Simulation summary

When Zr3GaAl3 in #12 is calculated with r²SCAN, the interband ε_2 averaged over 800–2500 nm is 31.

We ran r²SCAN on ScZr2Pd9 in #123 and found that its interband ε_2 averaged over 800–2500 nm is 4.8.

When ScPTe in #59 is calculated with r2SCAN+rVV10, the interband ε_2 averaged over 800–2500 nm is 8.2.

We ran r²SCAN on LiThPdGe2 in #119 and found that its interband ε_2 averaged over 800–2500 nm is 23.